* Hf3Zr6N (space group Cmc21): r2SCAN average DOS within approximately ±0.4 eV of the Fermi level 0.734 states/eV per atom
* Al3Co4Hf (space group P4/mmm), neutral aluminum-site vacancy (VAl) (site 3 of 3), 32-atom host supercell: r2SCAN average DOS within approximately ±0.4 eV of the Fermi level 0.434 states/eV per atom, spin polarisation near the Fermi level 40.46 %, total magnetic moment per cell 2.951 μ_B, highest spin moment of any atom 0.390 μ_B